1. Ba5Bi2O2 (space group C2/m): HSE06 with spin–orbit coupling intrinsic thermopower at 600 K -251 uV/K, intrinsic thermopower at 900 K -270 uV/K
2. Ta4Rh5Sb5 (tantalum rhodium antimonide) (space group #82): DFT-r2SCAN one-dimensional r.m.s. amplitude of vibration of tantalum atoms at 298 K 0.060 Å, one-dimensional r.m.s. amplitude of vibration of rhodium atoms at 298 K 0.063 Å, one-dimensional r.m.s. amplitude of vibration of antimony atoms at 298 K 0.067 Å